{"formula": "monoclinic ZrO2", "case": "F substituting for O paired with C substituting for O, charge -1, on the O site with 4 Zr at 2.15 to 2.27 Å and the O site with 3 Zr at 2.05 to 2.16 Å, atom: F with 3 Zr at 2.11 to 2.35 Å, 3 O at 2.56 to 2.71 Å and 1 C at 2.61 Å, part of the defect", "xc": "PBEsol ΔSCF on r2SCAN geometries", "remark": "such values missed their lab check, which had only other elements", "F 1s core-level shift with respect to F_O in the +1 charge state [eV]": -0.77}
{"formula": "InGaZnO4 (amorphous, low density, 4.75 g/cm³)", "case": "Ga atom (bonded to 4 O; 3.95 Å from the defect) at an O vacancy holding one H (charge -1; as H on metal; the missing O was bonded to 3 In; nearest metals In at 2.0 Å, In at 2.2 Å, In at 2.3 Å, Ga at 3.2 Å and Zn at 3.6 Å)", "xc": "r2SCAN", "remark": "not checked against measurements; a learned potential made the glass; it may ionize in a larger cell; metals trap two of the electrons, and in HSE06 such forms are almost never as stable as charge +1; without the cell's charged background, about 0.2 eV higher per unit of positive charge; with the core hole its sign may differ", "initial-state Ga 1s core-level shift (CLS) from the mean Ga binding energy in the defect-free film [eV]": 0.02, "initial-state contribution to the Ga 1s binding energy shift, referenced to the same atom with no defect present [eV]": -0.11}
{"formula": "hydroxylated bixbyite In2O3(111), with 3.4 bridging OH per nm²", "case": "surface O atom (bonded to 4 In; 1.9 Å below the surface's top heavy atom; one of 9 alike)", "xc": "PBEsol ΔSCF on r2SCAN+rVV10 geometries", "O 1s core ionization energy (vacuum-level reference, calibrated using one measured peak) [eV]": 534.19, "O 1s binding energy shift relative to the substrate peak [eV]": 0.14}
{"formula": "monoclinic HfO2(-111) hydroxylated to 2.3 bridged and 2.3 terminal OH groups/nm²", "case": "surface Hf atom (bonded to 6 O, and to O of the adsorbate; 1.8 Å below the adsorbate-free surface's top heavy atom) beside the adsorbed product of the step (O)2Hf(NEtMe)2* + H2O → (O)2Hf(NEtMe)(OH)* + HNEtMe (earlier: Hf(NEtMe)4 binds at O-H and loses NEtMe as HNEtMe, then the grafted group loses NEtMe as HNEtMe to another O-H), coverage = 0.76/nm2", "xc": "HSE06 ΔSCF on r2SCAN+rVV10 geometries", "remark": "its lab check passed, but had no case like this; the product may have lower forms; less sure for a transition metal in a compound", "Hf 4f7/2 binding energy shift relative to the substrate peak [eV]": 0.12}
{"formula": "RuAl", "sg": "Pm-3m", "case": "free-standing 1.05 nm thick (110) film, 5 atomic layers, with 7.9 F atoms/nm² adsorbed in an ordered layer on the top face, 300 K, current along [1-10]", "xc": "PBEsol on rescaled r2SCAN geometries", "remark": "not checked against measurements; functionals differ widely on its moments", "ballistic conductance per unit width at E − EF = -0.2 eV [G₀/nm]": 11.8, "ballistic conductance per unit width at E − EF = -0.1 eV [G₀/nm]": 11.7, "ballistic conductance per unit width at E − EF = +0.1 eV [G₀/nm]": 8.49, "ballistic conductance per unit width at E − EF = +0.2 eV [G₀/nm]": 7.68}
{"formula": "bare copper(111)", "case": "reaction BuSH → SBu* + H* (by S-H scission; BuSH = butanethiol), simulation cell cross-section 0.88 nm²", "xc": "optB88-vdW//r2SCAN+rVV10", "remark": "not checked against measurements", "energy of the adsorbed products relative to the separated reactants, with surface annealing [eV]": -1.44}
{"formula": "unimolecular decomposition of MoClBr(g) to MoCl(g) and Br(g)", "xc": "PBE0-D3(BJ)//ωB97X-D3(BJ)", "remark": "not checked against measurements", "bond dissociation energy at 0 K [eV]": 3.32}
{"formula": "wurtzite AlN", "sg": "P6_3mc, #186", "case": "N monovacancy, net spin moment: 1 μB for charge 0, 0 μB for charge -1", "xc": "r2SCAN", "remark": "the spin is unsure", "mass-weighted lattice relaxation ΔQ between the 0 and -1 charge states [amu^½ Å]": 1.48, "maximum atomic displacement between charge states 0 and -1 [Å]": 0.11}
{"formula": "4H-SiC", "case": "Pb substituting for Si, at the 2b position with 4 carbon neighbors averaging 1.89 Å away, atoms exchanged with the elements in their pure form", "xc": "r2SCAN with HSE06 band edges", "remark": "not converged with the cell's size; not checked against measurements", "midgap formation energy [eV]": 4.93, "defect charge state q (EF at midgap) [e]": 0.00}
{"formula": "diffusion of the Ni vacancy along the coincidence interface of NiAl(110) with Ru(0001)", "case": "8:15 surface unit cells, twist angle 30°, in-plane strain in Ru of -0.2% and -2.2%", "xc": "RPBE", "remark": "the same calculation in r2SCAN missed its lab check; an idealized interface; may depend on the cell's width", "[1-10] migration barrier [eV]": 1.47, "minimum migration barrier over directions, relative to the bulk value [eV]": -0.91, "migration barrier in the easiest direction minus the bulk's, plus the segregation energy [eV]": -1.26}
{"formula": "gas-phase SiBr4···AlCl3 adduct formed prior to ligand exchange to SiBr3Cl and AlBrCl2", "case": "spin-zero state", "xc": "PW6B95-D3(BJ)//ωB97X-D3(BJ)", "remark": "not checked against measurements", "relative enthalpy ΔH at 298 K (isolated reactants taken as zero) [kJ mol⁻¹]": -38.5}
{"formula": "In-substituted wurtzite AlN (16.7% cation-site substitution)", "case": "(0001) thin film under +3% biaxial strain, one quasirandom Al40In8N48 supercell", "xc": "PBEsol", "remark": "not checked against measurements", "stiffened longitudinal acoustic velocity along c [km/s]": 8.73}
{"formula": "bare cubic TaN(100), distorted", "case": "reaction BuPO3H2 → O2P(OH)Bu* + H* (by O-H scission, with the H going to the surface's N; BuPO3H2 = butylphosphonic acid), at a gas pressure of 10 Pa, in a 1.54 nm² simulation cell", "xc": "transition-state theory on optB88-vdW//r2SCAN+rVV10", "remark": "r2SCAN+rVV10 missed its lab check on sticking probabilities; a structure isn't fully relaxed; an upper limit; its electronic state is in doubt; no saddle was found; the adsorbed molecule has all but reacted; the ideal slab's distortion is peculiar to this cell", "log10 of the site-normalized net reaction rate in s⁻¹ at 150 °C, with competing channels neglected": 4.3, "log10 of the site-normalized net reaction rate in s⁻¹ at 250 °C, with competing channels neglected": 4.3, "log10 of the site-normalized net reaction rate in s⁻¹ at 350 °C, with competing channels neglected": 4.3, "log10 of the site-normalized net reaction rate in s⁻¹ at 450 °C, with competing channels neglected": 4.2}
{"formula": "5-fold site of α-AlF3(01-12)", "case": "reaction Al* + 3 F* + HI(g) → Al vacancy + AlF2I(g) + HF(g) at a top Al atom (originally bonded to 5 F), 1.92 nm^2 surface supercell", "xc": "RPBE//r2SCAN+rVV10", "remark": "r2SCAN+rVV10 missed its lab check on which materials etch", "overall energy of reaction per atom etched [eV]": 3.51}
{"formula": "one Au atom on free-standing monolayer h-BN with a single B vacancy whose 3 rim atoms are replaced by O", "xc": "HSE06+rVV10 on r2SCAN+rVV10 geometries", "remark": "not checked against measurements", "penetration barrier through the sheet from the landing site [eV]": 3.49}
{"formula": "unsupported 8-cation-layer (101) slab cleaved from ferroelectric o-Hf0.5Zr0.5O2 (Pca21)", "case": "polar axis [001], Hf planes alternating with Zr planes, adsorbed F⁻ (positive face) and F on O sites (negative face), each at a coverage of 2 per 37 Å²", "xc": "PBEsol on r2SCAN+rVV10 geometries", "remark": "not checked against measurements", "E(parent bulk) − E(monoclinic P21/c bulk) [meV per cation]": 55.2}